monoclinic ZrO₂, F replacing O next to Ga replacing Zr, charge +1, spin 1/2, on the O site with 3 Zr at a mean 2.09 Å, about C1 symmetry, nucleus: O with 1 Ga at 2.12 Å and 2 Zr at 2.30 to 2.33 Å, with the most spin by r2SCAN on HSE06 geometries (remark: a lower, rearranged state exists) => ¹⁷O quadrupolar coupling constant CQ -13.0 MHz, Voronoi spin population of the atom 0.812 electrons
reaction 2 Ni(Me-amd)2(g) + 11/2 [AlH(CH3)2]2(g) → Ni2Al3(s) + 2 Al(Me-amd)(CH3)2(g) + 6 Al(CH3)3(g) + 2 CH3NC(CH3)NCH2(g) + 13/2 H2(g), Me-amd: N,N'-dimethylacetamidinate by optB88-vdW//rev-vdW-DF2 (remark: this method missed its lab check, putting depositions too far uphill) => ΔE_elec of reaction -1.16 eV, free energy of reaction, ΔGr, at 200 °C and a partial pressure of 1 bar for each gas -7.80 eV, free energy of reaction, ΔGr, at 300 °C and a partial pressure of 1 bar for each gas -9.04 eV, free energy of reaction, ΔGr, at 400 °C and a partial pressure of 1 bar for each gas -10.28 eV
a C vacancy near the interface of Al2O3 on 4H-SiC(0001), 5.9 Å into the 4H-SiC from interface 2, the C face, (000-1), of 4H-SiC against Al2O3, at a site bonded to 4 Si by r2SCAN (remark: one site in one model; a metastable level in HSE06; the same calculation in HSE06 missed its lab check) => (0/-1) charge transition level above the VBM of 4H-SiC 2.36 eV, (-1/-2) charge transition level above the VBM of 4H-SiC 2.39 eV
AlN(10-10) fully covered with Al-OH and N-H groups (one OH per top Al, one H per top N), Mo atom (bonded to 2 O and 2 Cl, and to 2 O of the surface) of intact adsorbed MoO2Cl2, coverage 1.08 per nm² by PBEsol ΔSCF on r2SCAN+rVV10 geometries (remark: its lab check passed, but had no case like this; the surface is metastable, as it has a lower form; its calibration, in a metal, may not carry over; less sure, as electrons probably drifted into a level that the hole pulls down; functionals disagree widely; less sure for a transition metal in a compound) => Mo 3d5/2 core ionization energy (relative to the vacuum level of the surface with no adsorbate, calibrated using one experimental peak) 236.81 eV
hexagonal ZnO (P63mc) with Ce substituting for 2.78% of the Zn atoms (1.2×10²¹ cm⁻³), periodic array of neutral dopants, at the undoped r2SCAN lattice, site symmetry m, no spin-orbit coupling by TASK on r2SCAN geometries (remark: not checked against measurements; another form is close in energy, and other methods may prefer it) => mean energy of the lowest majority-spin Ce f level in the conduction band (above the valence band edge) 3.09 eV, bottom of the lowest majority-spin Ce f level in the conduction band (above the valence band edge) 2.96 eV, top of the lowest majority-spin Ce f level in the conduction band (above the valence band edge) 3.19 eV, filling of the lowest majority-spin Ce f level in the conduction band 94 %, share on Ce of the lowest majority-spin Ce f level in the conduction band 90 %
amorphous In-Ga-Zn oxide (In:Ga:Zn = 4:1:1), O atom (bonded to 3 In at 2.09 to 2.11 Å), defect-free, quenched sample 5 by r2SCAN (remark: such values missed their lab check; a learned potential made the glass) => NQCC C_Q for ¹⁷O 4.55 MHz, electric field gradient asymmetry parameter 0.18
Cu (space group Fm-3m), ordered alloy with W on 1 of 16 Cu sites, neutral Cu15W cell of symmetry Im-3m, in tension along [110], other stresses relaxed by r2SCAN => elastic strain energy per atom under a tensile strain of 8.1% 19.6 meV per atom, elastic strain energy per atom under a tensile strain of 8.8% 21.4 meV per atom, elastic strain energy per atom under a tensile strain of 10% 24.7 meV per atom
W substituting for Zn, with H added, near the a-Al₂O₃/a-InGaZn₄O₇ interface, 0.0 Å into the amorphous Al2O3 from interface 1 by HSE06 (remark: one site in one model; the passivant doesn't stay bonded at the defect; its depth differs with its charge; this method missed its lab check) => Fermi contact coupling of 183W at the atom carrying the most spin, charge state +3 -153.4 MHz
SiO₂(101) (α-cristobalite, 4.9 single silanols/nm²), band of the symmetric N-C stretch of CH3 bonded to N (3 modes per cell) at the reacting site after the step O-H* + HfCp(NMe2)3 → O-Hf(NMe2)3* + CpH, 1.6 nm² cell by rev-vdW-DF2 (remark: such values missed their lab check in r2SCAN+rVV10; the product may have lower forms) => intensity-weighted band center in the harmonic approximation 940 cm^-1
F migration toward the surface in the N-terminated ε-phase TaN(10-11) slab, the most weakly bound atom of an adsorbed layer of 4.8 F atoms/nm² (4 per cell), with the others left on the surface, from its most stable site 2.15 to 4.3 Å deep to that up to 2.15 Å deep by rev-vdW-DF2 (remark: not checked against measurements; the saddle leads to a state with a displaced host atom) => overall energy barrier without zero-point correction 1.31 eV, ZPE-corrected barrier minus uncorrected barrier -0.02 eV, frequency factor at 300 °C 7.9e+12 s⁻¹
grain-boundary diffusion of Ti along the (20-21)[1-210] symmetric tilt boundary of hcp Ru by PBEsol (remark: the same calculation in r2SCAN missed its lab check) => Arrhenius activation energy for diffusion along [1-210], including any point-defect formation term 3.28 eV, Arrhenius activation energy for diffusion along [10-1-4], including any point-defect formation term 4.79 eV, activation energy in the easiest direction minus the bulk value -2.05 eV, Qgb,min − Q_bulk + E_seg -2.55 eV
MFM capacitor of tetragonal (P4mm) PbZr₀.₅Ti₀.₅O₃ (001) with its Ni-terminated NiAl(001) top and bottom electrodes shorted, 17 cation planes thick, ending in (Zr,Ti)O2, ordered alloy, CsCl-type NiAl strained to fit the film, abrupt single-domain model by LDA on r2SCAN+rVV10 geometries (remark: not checked against measurements; carriers spilled into the film in r2SCAN+rVV10, so barriers and fields reflect a pinned band edge, not the interface) => internal electric field along the film normal (positive along the polarization) -3.6 MV/cm
a-InGaO (In:Ga = 2:1), In atom (bonded to 6 O; to 7 O without the defect; 2.41 Å from the defect) at an O vacancy holding two H (charge +2; as one H on metal and a hydroxyl; the missing O was bonded to 1 In and 2 Ga; nearest metals Ga at 2.0 Å, Ga at 2.1 Å, In at 2.4 Å, In at 3.0 Å and Ga at 3.7 Å) by r2SCAN (remark: not checked against measurements; a learned potential made the glass; without the cell's charged background, about 0.2 eV higher per unit of positive charge; with the core hole its sign may differ) => In 1s XPS binding energy shift (initial-state approximation) referenced to the mean of all In sites in the defect-free film 0.46 eV, initial-state In 1s core-level shift (CLS) from the same atom's binding energy in the pristine structure 0.42 eV
an extra Ge atom in amorphous Ti38B25N37, relaxed from the largest voids, mean over sites by PBEsol on r2SCAN geometries (remark: the same calculation in r2SCAN missed its lab check; a learned potential made the glass; other atoms move most in some hops; single hops understate the barrier to diffusion) => smallest single-jump activation barrier 0.89 eV, transition-state solution energy for the easiest hop, relative to bulk germanium 2.37 eV
polar orthorhombic (Pca21) Hf0.5Zr0.5O2 with Ca on 3.12% of the cation sites and W on 3.12% of the cation sites, stress-free, one quasi-random Hf15Zr15CaWO64 cell by r2SCAN (remark: not checked against measurements) => cell length a 5.274 Å, lattice parameter b 5.055 Å, unit-cell edge c 5.086 Å
zinc blende GaN with Li on 4.17% of the cation sites and Hf on 8.33% of the cation sites, stress-free, one quasi-random Ga42Hf4Li2N48 cell by HSE06 on r2SCAN+rVV10 geometries (remark: not checked against measurements) => highest occupied level relative to that of the wurtzite phase, aligned at the anions 0.08 eV, lowest unoccupied level relative to that of the wurtzite phase, aligned at the anions -0.25 eV
the reaction CH3N(CH3)CH2C(CH2)O* → CH3N(CH3)CHC(CH2)O* + H* on Ni/Si-terminated NiSi(010) (axes b < a < c) by r2SCAN+rVV10//rev-vdW-DF2 (remark: not checked against measurements) => reaction energy for separately adsorbed reactants and products -0.74 eV
iPrOH adsorbed on GaN(0001), with OH on three in four of the top Ga atoms and H2O on the rest, coverage 0.95 per nm², intact by RPBE-D3//r2SCAN+rVV10 (remark: not checked against measurements; the slab has an unscreened polarization field; the surface is metastable, as it has a lower form) => E_ads (negative for stable adsorption) -0.71 eV
N on O's site near the interface of amorphous HfO2 on amorphous InGa3Zn2O8, 1.9 Å into the amorphous HfO2 from interface 1, at a site bonded to 3 Hf + 1 Zn by HSE06 (remark: one site in one model; this method missed its lab check) => Fermi contact coupling of 14N at the atom carrying the most spin, charge state 0 30.3 MHz
diamond-cubic Ge (space group Fd-3m), Bi on Ge's site next to P on Ge's site, at the measured lattice, charge +1, spin 1/2, about Cs symmetry, nucleus: Bi with 3 Ge at 2.70 Å and 1 P at 2.76 Å, part of the defect, 2.76 Å from the atom with the most spin by PBEsol on HSE06 geometries (remark: this charge is never the stable one; the isotropic part lacks core polarization) => ²⁰⁹Bi isotropic hyperfine coupling constant A_iso 4647 MHz, anisotropic ²⁰⁹Bi hyperfine constant b (A∥ = a + 2b) 63.5 MHz
0.5 ML O(3-fold hollow)/Mo(110)-(2×1), N atom (bonded to 2 C and Si) of intact adsorbed SiH3(NMe2), coverage 0.89 per nm² by PBEsol ΔSCF on r2SCAN+rVV10 geometries (remark: not checked against measurements; at best metastable, as a reacted form is lower) => core-level N 1s binding-energy shift (relative to N bonded to 2 C and Si in gaseous SiH3(NMe2), after adding the adsorbate-free surface's work function) -0.59 eV
gas-phase reaction La(C5Me5)3 → La(C5Me5)2 + C5Me5 by a collision-limit estimate on ωB97M(2)//PBE0-D3(BJ) (remark: not checked against measurements; the functionals disagree widely) => upper-limit estimate of log10(k∞ / s⁻¹) at T = 200 °C -10.1, upper-limit estimate of log10(k∞ / s⁻¹) at T = 300 °C -4.4, upper-limit estimate of log10(k∞ / s⁻¹) at T = 400 °C -0.3
amorphous oxide with a metal composition of In:Ga:Zn = 3:2:1, In atom (bonded to 5 O at 2.03 to 2.28 Å), defect-free, quenched sample 8 by r2SCAN (remark: such values missed their lab check, which had only other elements; a learned potential made the glass) => nuclear quadrupole interaction constant C_Q(¹¹⁵In) 256 MHz, electric field gradient asymmetry parameter 0.46
ZnO:Si with compensating cation vacancies, layered hexagonal with the layers fixed flat, cation-site fractions 4.17% Si and 4.17% vacant, stress-free, one quasi-random Zn44Si2O48 cell by HSE06 on r2SCAN+rVV10 geometries (remark: this method missed its lab check) => theoretical band gap Eg (counting any defect levels) 2.6 eV
Fe(C₂O₄)₂(H₂O)₂²⁻ (aq), octahedral, quintet, ligand bound by 4 carboxyl O; ligand, in any protonation state: oxalate by ωB97M-V/SMD//B3LYP-D4 with no outer waters => smallest Wiberg index between iron and a coordinated carboxyl oxygen 0.16, max WBI(Fe–O_carboxyl) 0.20, Fe–OH2 Wiberg bond index 0.13
amorphous oxide with a metal composition of In:Ga:Zn = 3:1:1, In atom (bonded to 4 O; 3.47 Å from the defect) at interstitial H (charge +1; as a hydroxyl; nearest metals In at 2.4 Å, Zn at 2.5 Å, Zn at 2.6 Å, In at 2.6 Å and In at 2.6 Å) by HSE06 on r2SCAN geometries (remark: such values missed their lab check, which had only other elements; a learned potential made the glass) => nuclear quadrupole interaction constant C_Q(¹¹⁵In) -137 MHz
tausonite (TiSrO₃), Pt interstitial by DD-RSH-CAM (remark: a lower state may be missing; spin-orbit coupling matters here, and is left out; less sure for a partly filled d or f shell; a charge may not be stable; this method missed its lab check) => E(+4/+3) - E_VBM 0.68 eV, E_CBM - E(+4/+3) 3.59 eV, E(+3/+2) - E_VBM 0.89 eV, E_CBM - E(+3/+2) 3.38 eV
α-In₂Se₃-type monolayer of In₂Se₂Te (Se-In-Te-In-Se from the bottom), in a form with sixfold metals and the middle anion centred (AbCaB), on the polar form's lattice by r2SCAN+rVV10 (remark: not checked against measurements) => energy relative to the polar form 6.16 meV per 5-atom cell
hafnon (HfSiO₄), interstitial Ag diffusion, path: the lowest for long-range travel along one line, charge 0 by r2SCAN (remark: a rival form or path lies close; the supercell may bias an open shell's anisotropy; not checked against measurements) => strain derivative of the migration barrier for biaxial strain in the (001) plane (tensile positive) 31 meV/%, strain derivative of the migration barrier for uniaxial stress along [100] (tensile strain positive) 15 meV/%
reconstructed a-InGaZnO₄ surface with OH, further modified with 3.4 HCl per nm², recoil ejection of Cl from the surface, kick along the outward normal to the Cl atom, which has 1 Cl-Zn bond to the surface and is outermost, 1.16 nm² cell at 0 K by r2SCAN (remark: a learned potential made the glass) => pre-recoil Cl–Zn bond distance between the kicked species and the surface 2.18 Å, Bader effective charge of the struck chlorine atom before momentum transfer -0.66 e, mean Bader charge on the bonded Zn neighbors before the kick 1.24 e
reaction SiH₃CH₃* → CH₃* + SiH₃* on Si-terminated tetragonal MoSi₂(112) precovered with 19.4 Mo per nm², 1.24 nm² cell by r2SCAN+rVV10//rev-vdW-DF2 (remark: the same calculation in rev-vdW-DF2 missed its lab check on clean surfaces' barriers; the clean surface was searched harder than the layer; it binds differently on the clean surface) => transition-state energy relative to that on the clean surface, both referenced to the gas phase -2.98 eV
bixbyite In₂O₃, Ir replacing In, charge +3, spin 3/2, on the In site with 6 O at a mean 2.18 Å, about S6 symmetry by PBEsol on HSE06 geometries => combined contribution of all indium atoms to the net spin magnetisation 0.09 electrons, combined contribution of all iridium atoms to the net spin magnetisation 1.35 electrons, combined contribution of all oxygen atoms to the net spin magnetisation 1.56 electrons